DFT results

lithium orthothiophosphate (Li3PS4) [I-42m], (100) surface, d_slab = 5.5 Å by PBE0@PBE → calculated direct band gap 4.615 eV
Mo2S3Se [P21/m], sheet, thickness of 2 layers by LAK → calculated direct band gap 1.703 eV